Calculated properties

[r2SCAN+rVV10] OsSi(100) [P2_13] with a CaZn2P2(0001) [P-3m1] overlayer: work of separation per unit area = 2.02 J/m^2, shortest interatomic distance across the interface = 2.32 angstrom, interfacial dipole energy = -0.45 eV
[r2SCAN+rVV10] Sr(111) on PtSi(011) (MnP structure) (remark: this method failed its lab check): interface separation energy = 2.51 J/m^2, θc = 0 deg
[r2SCAN+rVV10] MnTiO3(10-14) [R-3] with a TiRe(110) [Pm-3m] overlayer (remark: this method failed a lab check: work of separation): work of separation per unit area = 2.34 J/m^2
[r2SCAN+rVV10] Ca3VN3(010) [Cmcm] with a MoO2(010) [P2_1/c] overlayer (remark: this method failed a lab check: work of separation): work of separation per unit area = 1.16 J/m^2
[r2SCAN+rVV10] P-6m2 InSe(0001) on P-3m1 SnSe2(0001): work of separation per unit area = 0.27 J/m^2, shortest interatomic distance across the interface = 3.76 angstrom, interfacial dipole energy = 0.00 eV
[r2SCAN+rVV10] CdSe(110) [F-43m] with a ZrO2(110) [Fm-3m] overlayer: work of separation per unit area = 0.72 J/m^2, shortest interatomic distance across the interface = 2.23 angstrom, interfacial dipole energy = -1.80 eV
[r2SCAN+rVV10] Pm-3m MgAg(100) on R-3 MgTiO3(01-12) (remark: this method failed a lab check: work of separation): work of separation per unit area = 1.14 J/m^2
[r2SCAN+rVV10] Pd(001) coating on SrO-terminated SrTiO3(001) (remark: this method failed a lab check: a work of adhesion's change between two substrates): interface separation energy = 1.15 J/m^2, min(W_sep, 2γ_metal) = 1.15 J/m^2, θc = 117 deg